| Compound | Symmetry | Case | Theory | Result |
|---|---|---|---|---|
| Ba2S6TaY | Fm-3m, cubic | P = 4 GPa | GGA-PBEsol | Voigt–Reuss–Hill shear modulus 39.24 GPa; E_Hill 102.9 GPa; C11 186.3 GPa; C12 42.61 GPa; C44 25.54 GPa |
| CoFe2Pd | P4/mmm, tetragonal | - | EAM (force field) | Voigt–Reuss–Hill shear modulus 38.39 GPa; E_Hill 106.5 GPa; C11 223.8 GPa; C12 127.2 GPa; C13 158.8 GPa; C33 152.0 GPa |
| HgY | Pm-3m, cubic | - | PET-OMAD-S (machine-learned potential) | Voigt–Reuss–Hill shear modulus 26.49 GPa; E_Hill 70.23 GPa; C11 90.06 GPa; C12 55.49 GPa; C44 35.28 GPa; Voigt-Reuss-Hill Poisson ratio ν_VRH 0.325 |
| ordered Zn0.75Hg0.25Te | P6_3mc, hexagonal | - | MACE-MPA-0 (machine-learned potential) | Voigt–Reuss–Hill shear modulus 18.45 GPa; E_Hill 48.39 GPa; C11 68.96 GPa; C12 34.19 GPa; C13 24.72 GPa; C33 79.86 GPa |
| HfSi4TiW2 | Pmm2, orthorhombic | - | SevenNet-l3i5 (machine-learned potential) | Voigt–Reuss–Hill shear modulus 47.92 GPa; E_Hill 129.1 GPa; Voigt-Reuss-Hill Poisson ratio ν_VRH 0.347; longitudinal sound velocity vl (polycrystalline) 4.684 km s⁻¹; transverse sound velocity vt of the polycrystalline aggregate 2.268 km s⁻¹; Debye temperature (elastic) 302.8 K |
| CdMgSSe | R3m, rhombohedral | - | LDA | Voigt–Reuss–Hill shear modulus 17.05 GPa; E_Hill 46.67 GPa; C11 88.58 GPa; C12 48.44 GPa; C13 42.04 GPa |
| ordered Sn0.25Si0.75 | P-4m2, tetragonal | using the GeSi3 cell parameters | MACE-MPA-0 (machine-learned potential) | Voigt–Reuss–Hill shear modulus 21.65 GPa; E_Hill 61.47 GPa; C11 165.4 GPa; C12 96.19 GPa; C13 118.3 GPa; C33 151.6 GPa |
| CdHgTe4Zn2 | P-42m, tetragonal | - | Stillinger-Weber (force field) | Voigt–Reuss–Hill shear modulus 18.30 GPa; E_Hill 48.64 GPa; C11 67.95 GPa; C12 40.70 GPa; C13 36.32 GPa; C33 64.99 GPa |
| CNbSiW | R3m, rhombohedral | - | SevenNet-l3i5 (machine-learned potential) | Voigt–Reuss–Hill shear modulus 65.01 GPa; E_Hill 174.7 GPa; C11 243.0 GPa; C12 104.8 GPa; C13 187.2 GPa; C33 342.9 GPa |
| NaSb2Se4Tl | C2/m, monoclinic | - | PET-OMAD-S (machine-learned potential) | Voigt–Reuss–Hill shear modulus 19.74 GPa; E_Hill 50.55 GPa; Voigt-Reuss-Hill Poisson ratio ν_VRH 0.280; longitudinal sound velocity vl (polycrystalline) 3.239 km s⁻¹; transverse sound velocity vt of the polycrystalline aggregate 1.789 km s⁻¹; Debye temperature (elastic) 199.1 K |
| CaTaFe4 | F-43m | - | MACE-MPA-0 (machine-learned potential) | Voigt–Reuss–Hill shear modulus 45.97 GPa; E_Hill 124.5 GPa; C11 188.3 GPa; C12 120.3 GPa; C44 56.26 GPa |
| B1 NSc | - | - | vdW-DF2 | Voigt–Reuss–Hill shear modulus 140.8 GPa; E_Hill 333.6 GPa; C11 335.4 GPa; C12 97.00 GPa; C44 157.3 GPa |
| GaIn3O8Zn2 | R-3m, rhombohedral | - | GGA-PBEsol | Voigt–Reuss–Hill shear modulus 63.78 GPa; E_Hill 168.3 GPa; C11 246.9 GPa; C12 114.7 GPa; C13 103.5 GPa |
| Ge2MgSb4Zn | I-4, tetragonal | - | MACE-MPA-0 (machine-learned potential) | Voigt–Reuss–Hill shear modulus 11.60 GPa; E_Hill 32.01 GPa; C11 54.13 GPa; C12 40.49 GPa; C13 39.57 GPa; C33 52.82 GPa |
| ordered Mg0.75Hg0.25 | Pm-3m, cubic | using the Mg3In cell parameters | PET-OMat-S (machine-learned potential) | Voigt–Reuss–Hill shear modulus 10.08 GPa; E_Hill 27.08 GPa; C11 35.35 GPa; C12 25.53 GPa; C44 16.25 GPa; Voigt-Reuss-Hill Poisson ratio ν_VRH 0.343 |
| AgAlSSe | I2_12_12_1, orthorhombic | - | GGA-PBE | Voigt–Reuss–Hill shear modulus 18.62 GPa; E_Hill 50.37 GPa; Voigt-Reuss-Hill Poisson ratio ν_VRH 0.353; longitudinal sound velocity vl (polycrystalline) 4.332 km s⁻¹; transverse sound velocity vt of the polycrystalline aggregate 2.066 km s⁻¹ |